With r2SCAN, we obtain for tetragonal InCu2Th2 [P4/mbm] a bulk modulus B_0 of 90 GPa. With r2SCAN, we obtain for triclinic SnZr3O8 [P-1] a bulk modulus B_0 of 197 GPa. With r2SCAN, we obtain for NpGa4 [Imma] a bulk modulus B_0 of 78 GPa. With r2SCAN, we obtain for Sc7Si2Te2 [Imm2] a bulk modulus B_0 of 77 GPa.